{"compound": "Rb2NaGaBi2", "space_group": "Ibam", "method": "r²SCAN+rVV10 shifted to the HSE06 gap", "static index of refraction (electronic only)": 3.22, "electronic dielectric constant": 10.4, "RI at 589 nm": 3.54, "long-wavelength Δn": 0.335, "optical anisotropy Δn (589 nm)": 1.487, "E_onset (direct absorption, α = 1/μm) [eV]": 0.90}
{"compound": "Rb3CuO2", "space_group": "P21/c", "method": "r2SCAN", "shortest Cu–O bond length [Å]": 1.79, "shortest Rb–O bond length [Å]": 2.77}
{"compound": "KNdS2", "space_group": "R-3m", "method": "r²SCAN+rVV10 shifted to the HSE06 gap", "static index of refraction (electronic only)": 2.17, "electronic dielectric constant": 4.70, "RI at 589 nm": 2.28, "long-wavelength Δn": 0.116, "optical anisotropy Δn (589 nm)": 0.147, "reciprocal dispersive power": 14}
{"compound": "K2Mn(CO3)2", "space_group": "R-3m", "method": "r²SCAN+U", "valence-band separation E_v1 − E_v2 within the VBM spin channel [eV]": 0.30}